At the r²SCAN+U level, CrTl3KF5 (R-3m, No. 166) shows a calculated density of 6.52 g/cc and a formation energy with respect to competing phases of 463 meV atom⁻¹.
At the r²SCAN+rVV10 level, InCsBr3 (I4/m, No. 87) shows a calculated density of 4.38 g/cc, a formation energy with respect to competing phases of 21 meV atom⁻¹ and a cohesive energy of 2.99 eV atom⁻¹.
According to DFT-PBE, PbPdSr (Pnma, No. 62) has a calculated density of 8.29 g/cc, a formation energy with respect to competing phases of -67 meV atom⁻¹, a cohesive energy of 3.35 eV atom⁻¹ and a DOS at the Fermi level of 0.44 per eV per atom.
At the r²SCAN+U level, LiMoF4 (C2221) shows a calculated density of 3.73 g/cc.